Calculated properties

formula, case, theory, remark, result
zinc blende ZnO with Mg on 50% of the cation sites, "stress-free, one quasi-random Zn24Mg24O48 cell", r2SCAN+rVV10, not checked against measurements, relative energy (wurtzite phase = 0) 36.1 meV per formula unit
"H atom transfer from adsorbed CH₃CH₂CH₂ to the Si-terminated TaSi₂(101̄2) surface, leaving CH₃CH₂CH*", -, rev-vdW-DF2, not checked against measurements, Δ_rE for separately adsorbed species 0.18 eV
Si(110) at 1 ML H coverage (one H on every top-layer Si), "reaction Si-H* + GeH4 → Si-GeH3* + H2, 1.25 nm² of surface per supercell", r2SCAN+rVV10, -, H-H separation at the saddle point (bond formed in the reaction) 0.87 Å; Ge–Si separation at the saddle point for the bond that forms 3.18 Å; d_TS(Si–H) of the bond cleaved in the reaction 1.94 Å; d_TS(Ge–H) of the bond cleaved in the reaction 1.91 Å; lower bound on the magnitude of the imaginary vibrational frequency at the transition state 646 cm^-1; zero-point vibrational energy (ZPVE) correction to the transition-state energy vs separated reactants -0.07 eV
a-SiO₂ (4.1 OH/nm²), "tricarbonyl(trimethylenemethane)ruthenium adsorbed on a full inhibitor layer of butylphosphonic acid (bound by BuPO3H2 + OH* → PC4H10O3* + H2O; 3.4 per nm²), less one molecule per cell,, 1.45 nm² periodic slab, gas held at 10 Pa", transition-state theory on r2SCAN+rVV10, not checked against measurements; one patch of a glass that a learned potential made; the slab has a lower form; with estimated vibrations, "common logarithm of the fraction of sites occupied by the intact molecule at equilibrium at 250 °C, disregarding reactions -7.7"
RuCp2 adsorbed on Al-terminated RuAl(100) precovered with 22.3 Ru per nm², slab area 1.61 × 10⁻¹⁴ cm² per cell, rev-vdW-DF2, it may split as it lands; the search may have missed a lower arrangement of the layer, q_ads (Bader) -0.87 e; adsorbate-induced work function change -0.85 eV; highest-frequency harmonic mode of the adsorbate 3080 cm^-1
dissociation of adsorbed cyclo[C(CHCH₃)CHCHCHCH] into cyclo[C(CHCH₂)CHCHCHCH]* and H* on Rh(111), -, r2SCAN+rVV10//rev-vdW-DF2, the same calculation in rev-vdW-DF2 missed its lab check; the slab's lower magnetic state isn't used, "intrinsic activation energy of the surface step, from the adsorbed reactant 0.57 eV; transition-state energy referenced to the vapour-phase reactant -3.59 eV"
gas-phase reaction HF + Si(OCH3)(OSiH3)3 → Si(OH)(OSiH3)3 + CH3F, second reactant: a molecular model of a methoxy group; surface modeled: silica, transition-state theory with Eckart tunneling on ωB97M-V//ωB97X-D3(BJ), not checked against measurements, log10 of the high-pressure-limit rate constant (cm³ molecule⁻¹ s⁻¹) at 100 °C -49.4; log10 of the high-pressure-limit rate constant (cm³ molecule⁻¹ s⁻¹) at 200 °C -41.9; log10 of the high-pressure-limit rate constant (cm³ molecule⁻¹ s⁻¹) at 300 °C -36.9; log10 of the high-pressure-limit rate constant (cm³ molecule⁻¹ s⁻¹) at 400 °C -33.4
bare Ir(111), "reaction AlCl3 → AlCl2* + Cl* (dissociative adsorption), 1.02 nm² cell", r2SCAN+rVV10, -, Bader charge on the reacting Ir atom in the transition state -0.24 e; Bader charge on the reacting Al atom in the transition state 2.35 e; Bader charge on the reacting Cl atom in the transition state -0.48 e